Simulation summary

We ran PBEsol on the band of the C-C stretch of CH bonded to two C and Ru (mixed with the skeletal bend at CH bonded to two C and Ru; bend of CH bonded to two C and Ru; the lower in wavenumber of 2 such; one mode per cell) at the reacting site after the step Ru(chd)(CO)3 → Ru(chd)(CO)2* + CO (chd = 1,3-cyclohexadiene) on α-cristobalite SiO2(101) with 4.9 single silanols per nm² (1.6 nm² cell) (remark: the product may have lower forms) and found that its mean bond distance of the stretching bonds is 1.433 Å.